First-principles data

r2SCAN+rVV10 predicts that hexagonal LiAl2(OH)6Cl [P6_3/mcm] has an rms displacement of Li along c at 298 K of 0.169 angstrom, a Li RMS displacement ⊥ c at 298 K of 0.102 angstrom, an rms displacement of Al along c at 298 K of 0.114 angstrom, an Al RMS displacement ⊥ c at 298 K of 0.070 angstrom, an rms displacement of O along c at 298 K of 0.115 angstrom and an O RMS displacement ⊥ c at 298 K of 0.086 angstrom.